First-principles data

When Cd5RuTe6 (P1) (close pair) is calculated with WC (remark: doubtful: it includes the strain energy of another functional's geometry), the energy change ΔE on forming the pair from isolated defects is -2.012 eV. When ruthenium incorporated on the rhodium sublattice (RuRh) in trigonal Ti$_3$IrRhIn$_3$ (P3, #143) (1/6 substitution) is calculated with r2SCAN meta-GGA, the a is 7.311 Å, the length of lattice vector c is 3.046 Å, the mean dopant–neighbour distance over the 11 closest atoms is 2.775 Å and the relative change in volume per atom is 0.009 %. We ran DFT-LDA on iodine incorporated on the selenium sublattice (ISe) (2-fold site) in a sheet of SbGaSe$_2$Te (1/8 substitution) (remark: doubtful: it includes the strain energy of another functional's geometry) and found that its ΔE$_{sub}$ is -0.30 eV. When hexagonal IrCo$_9$ (P-6m2, #187) is calculated with PBEsol+DMFT, the maximum long-time d-shell magnetic moment in the paramagnetic phase is 0.721 μB and the max. instantaneous d moment is 1.614 μB. When a neutral H interstitial in U3Ru2NiAl3 (P31m) (27-atom cell) is calculated with r2SCAN meta-GGA, the electronic DOS in a window of about ±0.4 eV centered on the Fermi energy is 1.018 states/eV per atom, the spin polarization around the Fermi energy is 45.90 %, the M$_{tot}$ per cell is 17.06 μB and the max. atomic spin moment m$_s$ is 2.054 μB. We ran HSE06 hybrid DFT on the paramontroseite vanadium dioxide(1 0 0) surface (Pnma, #62) (9.3 Å thin film) and found that its ionisation energy is 6.97 eV. When palladium incorporated on the copper sublattice (PdCu) in infinite-layer CaCuO$_2$ (1/8 substitution) is calculated with MACE-MPA-0 (machine-learned potential), the ΔE$_{sub}$ is 0.77 eV. When triclinic Cs$_4$IrS$_3$O (P1, #1) is calculated with r2SCAN meta-GGA (remark: not the ground state; doubtful), the electron effective mass m* is 3.75 m_0. We ran GGA-PBEsol on a (100) film of CaPt$_2$Ga$_2$ (approximately 8 Å thick, indexed in the ordered unit cell, with Eu on the outermost Ca sites) and found that its electron work function is 3.86 eV. We ran r²SCAN+D3(BJ)-ATM on aluminum incorporated on the zinc sublattice (AlZn) in monoclinic ZnTiNb$_2$O$_8$ (P2, #3) (1/4 substitution) and found that its ΔE$_{sub}$ is -2.83 eV. When the (100) surface of Ir8Cu (I4/mmm) (16.2 Å film) is calculated with HSE06 hybrid DFT, the electron work function is 4.76 eV. When carbon incorporated on the boron sublattice (CB) in tetragonal Mg$_2$TiIr$_5$B$_2$ (P4/mbm, #127) (1/8 substitution) is calculated with HSE06 hybrid DFT (remark: doubtful), the ΔE$_{sub}$ is 2.34 eV.